| Formula | System | Method | Remark | Intrinsic-atomic-orbital (IAO) charge of Cl (ground state) [e] |
|---|---|---|---|---|
| orthorhombic Hf0.5Zr0.5O2(100)/amorphous SiO2 stack | added Cl atom (bonded to 1 Zr at 2.42 Å and 2 Hf at 2.52 to 2.82 Å; 0.6 Å into the orthorhombic Hf0.5Zr0.5O2 from the interface) at an O vacancy with added Cl (charge 0; spin moment 1 μB; 0.6 Å into the orthorhombic Hf0.5Zr0.5O2 from the interface) in a stack | HSE06 | one small model of the interface; the alloy is an ordered stand-in | -0.16 |